First-principles data

Q: What does GGA-PBEsol give for trigonal AlIn3N3P (No. 156)?
A: The average DOS within approximately ±0.2 eV of the Fermi level is 0.114 states/eV per atom.